Task: estimate the HSE06 result for interstitial O near the SiO₂/Si₀.₅Ge₀.₅(001) interface, with Si₀.₅Ge₀.₅ strained to match Si (8.6 Å into the Si0.5Ge0.5 from interface 1, bonded to 2 Si at charge 0) (remark: one site in one model; shallow levels aren't counted).
Answer: stable charge across the gap of Si0.5Ge0.5 0.00 e